formula	space group	functional	width of the clear window above the lowest plasmon [eV]	width of the hyperbolic range of photon energy [eV]	chroma C*	lightness L*	redness a*	yellowness b*
CaAl3C3	P6_3/mmc, #194	DFT-r2SCAN	0.00	0.00	12	45	-4	-12